First-principles data

1. BaPd6Sb4 (P-6m2, No. 187): r2SCAN+SOC density of states within about 0.4 eV of the Fermi level 0.464 states/eV per atom
2. BaMgZn2Ga2 (P-3m1, No. 164), Li atom occupying a Zn lattice site, 1-in-18 replacement: HSE12s density of states within about 0.4 eV of the Fermi level 0.404 states/eV per atom
3. ThCr2Si2-type LaCo2P2 (I4/mmm, No. 139), Ni atom occupying a Co lattice site, 25% Ni doping: LDA density of states within about 0.4 eV of the Fermi level 0.882 states/eV per atom
4. 1T-NbS2: r2SCAN+rVV10 density of states within about 0.4 eV of the Fermi level 0.521 states/eV per atom
5. Pd5Cu3 (Cmmm, No. 65), Au atom occupying a Cu lattice site (next to 2 Cu and 10 Pd), 1-in-12 replacement: PBEsol density of states within about 0.4 eV of the Fermi level 0.956 states/eV per atom
6. ZrNbCo4 (F-43m, No. 216), W atom occupying a Zr lattice site, 1-in-4 replacement: PBEsol density of states within about 0.4 eV of the Fermi level 1.399 states/eV per atom, spin polarisation near the Fermi level -10.21 %, net spin moment of the cell 5.082 μB, largest spin moment on one atom 0.444 μB
7. Ca5Ga3 (Fmmm), neutral Ca vacancy (site 1 of 3), 32-atom cell: r2SCAN (remark: doubtful: the average over energy may be far from the value at the Fermi level itself, and can even change the other way) density of states within about 0.4 eV of the Fermi level 0.738 states/eV per atom
8. Sr3Au4Al2 (C2/m, No. 12), Pt atom occupying an Au lattice site (3-fold site), 1-in-12 replacement: AM05 density of states within about 0.4 eV of the Fermi level 0.533 states/eV per atom
9. YCu2Al3 (P6/mmm, No. 191): HSE06 density of states within about 0.4 eV of the Fermi level 0.220 states/eV per atom
10. PtTe (R-3m, No. 166), vanadium atom occupying a Pt lattice site, 1-in-14 replacement: HSE06 density of states within about 0.4 eV of the Fermi level 0.377 states/eV per atom
11. Y2Ni3Cu (P63/mmc): PBEsol density of states within about 0.4 eV of the Fermi level 0.607 states/eV per atom
12. Zr6C3O2 (C2/m, No. 12): PBEsol density of states within about 0.4 eV of the Fermi level 0.295 states/eV per atom